Calculated properties

a single Ag adatom on Ti(0001) under 1.5% of biaxial compression / DFT-PBEsol (remark: the program warned about an electronic state) / minimum adatom–Ti distance in the ground-state adsorption geometry 2.67 Å / Δz from the clean surface's topmost atom, at the most stable binding site 2.02 Å / adatom local spin magnetic moment, magnitude, by Hirshfeld analysis at the energetically most favorable site 0.02 Bohr magnetons